HSE12s predicts that O3-LiMoO₂ (pressure: 6 GPa) has a density of states within about 0.2 eV of the Fermi level of 0.183 states/eV per atom and a mean Fermi velocity of 8.303 10⁵ m/s.

DFT-r2SCAN predicts that Ti3SnO8 (C222) has a shear modulus (Hill average) of 55.59 GPa, a Young's modulus (Hill average) of 152.0 GPa, a highest zone-centre vibration of the computed cell of 816.7 cm⁻¹, an energy of mixing from TiO2 and SnO2 in the I41/amd structure of 20.63 meV/atom, a Poisson's ratio (Hill average) of 0.367 and a longitudinal speed of sound in a polycrystal of 7.691 km/s.

DFT-r2SCAN predicts that WPt₄Pd (Pmmm) has a density of states within about 0.4 eV of the Fermi level of 0.834 states/eV per atom.

DFT (LDA) predicts that Ti₂Sn (P6₃/mmc) (remark: doubtful: the average over energy may be far from the value at the Fermi level itself, and can even change the other way) has a density of states within about 0.2 eV of the Fermi level of 0.671 states/eV per atom.

DFT (LDA) gives CaZrSi2O7 (C2) a mean electronic relative permittivity of 3.399 and a long-wavelength refractive index (mean over directions) of 1.844. As measured, it has a refractive index of 1.736 (gittinsite, at 589 nm).

HSEsol+SOC predicts that Zr₃CoPtNiAl₃ (P-6) has a density of states within about 0.2 eV of the Fermi level of 0.321 states/eV per atom.

DD-r2SCANH predicts that zinc-blende CdSe (uniaxial ε_[111] = -2.4%, ε_⊥ = 0) has a calculated smallest direct gap of 1.591 eV. Measurements on unstrained CdSe (sphalerite, F-43m) find a band gap of 1.7 eV (300 K, direct).

DFT-HSE06 predicts that RbInF₂Cl₂ (P4/mmm) (cell parameters taken from CsInF₂Cl₂) has an onset of strong absorption (10 per μm) of 6.276 eV, a reflectance at 589 nm of 4.672 %, a refractive index at 589 nm of 1.552, an extinction coefficient at 589 nm of 0.000, a refractive index at 193 nm of 1.769 and an extinction coefficient at 193 nm of 0.168.